Simulation summary

[RPA@r2SCAN] intermetallic TaAlCoCu₃ (No. 160) (remark: doubtful: the cell and its end members may not have kept one structure): energy of mixing ΔE_mix (reference states: TaAlCo₄ and TaAlCu₄, both in space group F4̄3m) = -32.55 meV/atom